First-principles data

compound, space group, system, functional, remark, result
Al3Zr, I4/mmm, "0.2 at.% excess Al, D023 structure", PBEsol + dilute-defect thermodynamics, the same calculation in r2SCAN missed its lab check on diffusion in compounds; may not be converged with the cell's size, "effective activation energy at 300 °C of diffusion by the Zr antisite-vacancy pair, formation plus migration (along c) 7.68 eV"
"beta-Si3N4 (0001) surface, 6.0 NH2/nm² + 6.0 NH/nm²", -, "reaction N-H* + Hf(NEt2)4 → N-Hf(NEt2)3* + HNEt2 (first ligand exchange), surface supercell of 1.50 nm²", rev-vdW-DF2//r²SCAN+rVV10, not checked against measurements; includes a rearrangement after desorption, desorption energy of the gaseous product -0.66 eV
RuO(CH2CHCH2)* dissociation into RuO* and CH2CHCH2* on Ru(0001), -, -, optB88-vdW//rev-vdW-DF2, the same calculation in rev-vdW-DF2 missed its lab check, activation barrier from the adsorbed reactant 0.73 eV
Si2N2O glass, -, "reaction Si-N + NH3 → Si-NH2 + H-N of one molecule with one Si-N bond, for one 1.79 Å Si–N bond chosen for its low-energy transition state, attacked Si coordinated by 4 N, leaving N by 3 Si, Si–N–Si angles 93° and 156° to that bond", transition-state theory on r²SCAN+rVV10, not checked against measurements; a learned potential made the glass; no tunnelling or back reaction, "log10 of the prefactor in s⁻¹ (including the zero-point term, 25 °C) 14.6; log10 of the rate constant in s⁻¹ (once the molecule is beside the bond, 400 °C) 10.1; log10 of the rate per bond in s⁻¹ (in equilibrium with the gas at 1 bar, 400 °C) 4.1; log10 of the prefactor in s⁻¹ (including the zero-point term, 400 °C) 13.5; log10 of the rate constant in s⁻¹ (once the molecule is beside the bond, 900 °C) 11.3; log10 of the rate per bond in s⁻¹ (in equilibrium with the gas at 1 bar, 900 °C) 4.5"
amorphous SiO2 surface bearing 4.1 OH groups per nm², -, "trimethoxy(phenyl)silane adsorbed, supercell area of 1.45 nm²", r²SCAN+rVV10, not checked against measurements; one patch of a glass that a learned potential made; the slab has a lower form, molecular adsorption energy (negative if bound) -1.46 eV
Si0.5Ge0.5(100)-(2×1) with one H per dimer atom, -, "etch step (*Ge)2(*SiH)GeF + HF(g) → (*Ge)(*SiH)GeF2 + *GeH (HF breaking the Ge-Ge back bond), cell area 1.22 nm²", r²SCAN+rVV10, this method missed its lab check on barriers; one random arrangement of the alloy, activation barrier (from the adsorbed state) 1.70 eV; transition-state energy (relative to the separated reactants) 1.15 eV; reverse barrier 1.22 eV
amorphous SiOCN with 11 at.% H (Si40O40N18C10H14 model), -, "reaction Si-C + H2 → Si-H + H-C of one molecule with one Si-C bond, at a representative 1.84 Å Si–C bond, attacked Si coordinated by 1 O, 2 N and 1 C, leaving C by 2 H and 2 Si at 106°, 113° and 114° to the bond", r²SCAN on r²SCAN+rVV10 geometries, the same calculation in r2SCAN+rVV10 missed its lab check on reaction energies; the glass is a bond-switching model, "reaction energy (from the free gas and the empty glass, negative if favourable) 1.73 eV"
SiH3N(CH3)2 surface species on a NbSi2(10-12) slab with silicon termination, -, -, detailed balance with unit sticking on r²SCAN+rVV10//rev-vdW-DF2, "the same calculation in rev-vdW-DF2 missed its lab check on binding energies; some starts fell apart, so it may be short-lived", log10 of the desorption rate constant in s⁻¹ (200 °C) -0.1; log10 of the desorption rate constant in s⁻¹ (300 °C) 3.2; log10 of the desorption rate constant in s⁻¹ (400 °C) 5.5
"clean Si(100) (p(2×2), buckled dimers)", -, "one impact of a neutral 25 eV He atom, target at 0 K, bombarded at normal incidence, line of incidence 1.79 Å from Si in the surface plane and 0.84 Å from Si 1.4 Å beneath it, depth zero at the highest host atom, negative on the vacuum side", r²SCAN molecular dynamics, "one trajectory, not a mean", kinetic energy of the slab (at 12.4 fs) 0.80 eV; kinetic energy of the slab (at 14.8 fs) 1.37 eV; kinetic energy of the slab (at 47.7 fs) 5.09 eV; kinetic energy of the slab (at 55.9 fs) 6.79 eV; kinetic energy of the slab (at 142.7 fs) 8.45 eV; kinetic energy of the slab (at 252.4 fs) 6.66 eV
elementary step CH2CCH* → CH2C* + CH* on TiN(100) with mixed N/Ti termination, -, -, rev-vdW-DF2, -, C-C distance in the transition state (breaking bond) 2.05 Å; magnitude of the transition state's imaginary frequency (rigid slab) 178 cm-1; net Bader charge on the adsorbate in the transition state -0.23 e; zero-point correction to the forward barrier 0.00 eV
indium gallium zinc oxide, P2/m, "(Sn(Ga)–Li(Zn)) defect complex, cation-ordered structure, lowest-energy configuration for each charge state", HSEsol, not checked against measurements, lowest principal value of the elastic dipole (positive if it expands the crystal) (charge 0) 5.6 eV; middle principal value of the elastic dipole (positive if it expands the crystal) (charge 0) 6.0 eV; highest principal value of the elastic dipole (positive if it expands the crystal) (charge 0) 6.2 eV
Si–N bond cleavage by aqueous OH⁻ in the silicon nitride cluster model SiF3-NHSi(OH)3, -, "explicit solvation by 3 further H2O, 1 mol dm⁻³ etchant, by an associative mechanism", ωB97M-V/C-PCM//B3LYP-D4, this method missed its lab check, "Gibbs energy of the third intermediate relative to the separated reactants (adduct, 25 °C) -87.2 kJ/mol; Gibbs energy of the fourth transition state relative to the separated reactants (Si-N breaks, 25 °C) -79.1 kJ/mol; Gibbs energy of the product complex relative to the separated reactants (25 °C) -116.3 kJ/mol"
the reaction Rh(CH2CHCH2)3* → Rh(CH2CHCH2)2* + CH2CHCH2* on Rh(111) precovered with 12.7 H per nm², -, 1.57 nm² cell, rev-vdW-DF2, this method missed its lab check on clean surfaces' barriers; any barrier to entering the layer is left out; DFT didn't follow the whole path, energy of the transition state relative to the gas-phase reactant -0.85 eV
clean Cu(111) surface, -, "F atom (bonded to 3 Cu of the surface; one of 2 alike) of reacted XeF2 (split into Xe (with no bond to the surface) and 2 × F (on Cu)), coverage 1.14 × 10¹⁴ cm⁻²", RPBE ΔSCF on r²SCAN+rVV10 geometries, "its lab check passed, but had no case like this; other products may be lower", "core-level F 1s binding energy (from the Fermi level, calibrated to one measured line) 683.08 eV"
reaction AlH(CH3)2* → Al(CH3)2* + H* on Al-terminated θ-CuAl2(001) precovered with 6.8 CH3 per nm², -, A = 1.46 nm², optB88-vdW//rev-vdW-DF2, "the same calculation in rev-vdW-DF2 missed its lab check on clean surfaces' barriers; the surface itself rearranges; the layer rearranges into a higher form than its reference, and a lower one may exist; the barrier may be too high, as the path starts above the reactants' lowest state", activation barrier from the adsorbed reactant 0.64 eV; reverse activation barrier from the separately adsorbed products 0.33 eV
Ta-doped Pd(100) (one substitutional Ta in the topmost layer), -, -, rev-vdW-DF2, this method missed its lab check on pure metals, "substitution energy (Ta taken from solid Ta, Pd returned to solid Pd) -2.04 eV; segregation energy (from the like site 3.9 Å deep, negative if this site is favored) 1.10 eV"